Simulation summary

LAK run on FePtNi2 (Pmm2, No. 25) (remark: doubtful: it includes the strain energy of another functional's geometry) finished: heat of formation = -0.21 eV per atom
PBEsol run on In6N2P2SbAs (P3m1, No. 156), superlattice with a 2 + 2 repeat finished: heat of formation = 0.11 eV per atom
PET-OMAD-S (machine-learned potential) run on ScInB2N4 (P3m1), 2 + 2 superlattice finished: heat of formation = -0.39 eV per atom
PBE run on BaSrMo2O6 (P4/mmm) (remark: doubtful: it includes the strain energy of another functional's geometry) finished: heat of formation = -2.37 eV per atom